Simulation summary

strontium zirconium lead oxide Sr2ZrPbO6 (space group P2_1/c) / r2SCAN / E_form: -2.77 eV/atom
Li5Ga4 intermetallic (space group P-3m1) / r2SCAN / E_form: -0.37 eV/atom
double perovskite MgLa2GeO6 / HSE06 (remark: doubtful: it includes the strain energy of another functional's geometry) / E_form: -2.95 eV/atom
HfNbN2 (space group P-3m1), 2 + 2 superlattice / PBEsol / E_form: -1.56 eV/atom
magnesium cadmium zinc oxide MgCdZnO3 (space group P6_3mc) / r2SCAN-L (remark: doubtful: it includes the strain energy of another functional's geometry) / E_form: -1.81 eV/atom
YCo2Ag intermetallic (space group P4/mmm) / RPA@PBEsol (remark: doubtful: it includes the strain energy of another functional's geometry) / E_form: 0.17 eV/atom
Zr6Al2P (space group P-62m) / AM05 / E_form: -0.64 eV/atom
La3Sn intermetallic (space group Pm-3m) / PET-MAD-S 1.6 (machine-learned potential) / E_form: -0.52 eV/atom
lead tin telluride Pb6SnTe7 (space group R-3m) / PET-MAD-S 1.6 (machine-learned potential) / E_form: -0.49 eV/atom
Nb2Os3Sn2 intermetallic (space group R3m) / r2SCAN / E_form: -0.16 eV/atom
TlIn4IBr4 (space group Imm2) / r2SCAN / E_form: -0.81 eV/atom
La2Rh4ZnGe3 (space group P-4m2) / r2SCAN / E_form: -0.90 eV/atom